Simulation summary

Au2BaInZn2 (space group P-3m1, trigonal) by r²SCAN → magnitude of the Zn quadrupole coupling constant 17.3 MHz, Zn NQR frequency ν_NQR (highest line) 5.19 MHz, principal EFG component Vzz at the In site 4.28 ×10²¹ V/m², EFG asymmetry (In) 0.00, magnitude of the In quadrupole coupling constant 80.0 MHz, In NQR frequency ν_NQR (highest line) 13.3 MHz